monoclinic HfAgRbTe3 (No. 11)
functional: r²SCANh
formation enthalpy: -0.97 eV atom⁻¹

monoclinic Ga2Sr3P4 (No. 15)
functional: r2SCAN
formation enthalpy: -1.05 eV atom⁻¹

orthorhombic Sn4NiEr (No. 65)
functional: r2SCAN
formation enthalpy: -0.32 eV atom⁻¹

tetragonal In3NbTi4 (No. 139)
functional: r2SCAN
formation enthalpy: -0.23 eV atom⁻¹

orthorhombic WYB4 (No. 55)
functional: r²SCAN+rVV10
formation enthalpy: -0.65 eV atom⁻¹

rhombohedral Ti3La4O12 (No. 148)
functional: r²SCAN+rVV10
formation enthalpy: -3.72 eV atom⁻¹

ZrTa2C3 (P-3m1)
functional: r2SCAN
formation enthalpy: -0.83 eV atom⁻¹

tetragonal NiRb2O2 (No. 139)
functional: r²SCAN+U
formation enthalpy: -1.25 eV atom⁻¹

tetragonal Zr2Hf3Si4 (No. 92)
functional: r2SCAN
formation enthalpy: -0.92 eV atom⁻¹

CaAl2Ge2 (P-3m1)
functional: vdW-DF-cx
formation enthalpy: -0.44 eV atom⁻¹

orthorhombic Pt2ScSi (No. 62)
functional: r2SCAN
formation enthalpy: -1.20 eV atom⁻¹

orthorhombic AuRb3Si4 (No. 59)
functional: r2SCAN
formation enthalpy: -0.21 eV atom⁻¹

Ru3Rh7 (P-6m2)
functional: r2SCAN
formation enthalpy: 0.00 eV atom⁻¹

hexagonal AlNb3B8 (No. 191)
functional: r2SCAN
formation enthalpy: -0.57 eV atom⁻¹

monoclinic WSiO5 (No. 15)
functional: HSE06
formation enthalpy: -2.39 eV atom⁻¹

orthorhombic Ho2TeSe2 (No. 71)
functional: HSE06
formation enthalpy: -1.96 eV atom⁻¹

tetragonal Sc2BaO2 (No. 139)
functional: r²SCAN+rVV10
formation enthalpy: -2.46 eV atom⁻¹

monoclinic CuTi2Si2 (No. 12)
functional: r2SCAN
formation enthalpy: -0.63 eV atom⁻¹

rhombohedral Ba5OS4 (No. 166)
functional: rev-vdW-DF2
formation enthalpy: -2.29 eV atom⁻¹

orthorhombic Ga2BaO3S (No. 44)
functional: r²SCANh
formation enthalpy: -2.21 eV atom⁻¹

thortveitite-type cadmium pyrovanadate
functional: HSE06
formation enthalpy: -2.04 eV atom⁻¹

triclinic WSb14O24 (No. 1)
functional: HSE06
formation enthalpy: -1.31 eV atom⁻¹

orthorhombic MnDyGe (No. 62)
functional: r2SCAN
formation enthalpy: -0.71 eV atom⁻¹

hexagonal GaVTiN (No. 186), spin polarisation off
functional: r2SCAN
formation enthalpy: -1.09 eV atom⁻¹

rhombohedral magnesium hexafluorotitanate (MgTiF6) (No. 148)
functional: r²SCAN+rVV10
formation enthalpy: -3.81 eV atom⁻¹

MgAl2Se4 (R-3m)
functional: r²SCAN+rVV10
formation enthalpy: -1.13 eV atom⁻¹

trigonal Nb2CuCS2 (No. 156)
functional: r2SCAN
formation enthalpy: -0.86 eV atom⁻¹

monoclinic CaSb4O9 (No. 13)
functional: HSE06
formation enthalpy: -1.55 eV atom⁻¹

cubic Fe6Mo6C (No. 227)
functional: r2SCAN
formation enthalpy: 0.04 eV atom⁻¹

triclinic ZrSbO4 (No. 2)
functional: r2SCAN
formation enthalpy: -2.55 eV atom⁻¹

monoclinic In5As3S3 (No. 8)
functional: r²SCAN+rVV10
formation enthalpy: -0.51 eV atom⁻¹

orthorhombic VMnO4 (No. 63)
functional: r²SCAN+U
formation enthalpy: -2.19 eV atom⁻¹